Calculated properties

Fd-3m Ge(100) on R-3m LiCoO2(10-14) | r2SCAN+rVV10 | work of separation: 1.33 J/m² | shortest distance across: 1.91 Å | interface dipole: 0.473 eV
trigonal MgCl₂ (0001)/orthorhombic PdF₄ (110) interface, coincidence cell 2 | r2SCAN+rVV10 | work of separation: 0.163 J/m² | shortest distance across: 2.80 Å | interface dipole: -0.820 eV
I41/amd Sn(110) on Fm-3m LaMg3(110), fit 2 | r2SCAN+rVV10 | work of separation: 2.06 J/m² | shortest distance across: 2.97 Å | contact potential: 0.824 eV
TaN (101̄0) [P6̄2m]/palmierite-type Ba₃P₂O₈ (011̄5) interface | r2SCAN+rVV10 (remark: this method failed a lab check: work of separation) | work of separation: 2.10 J/m²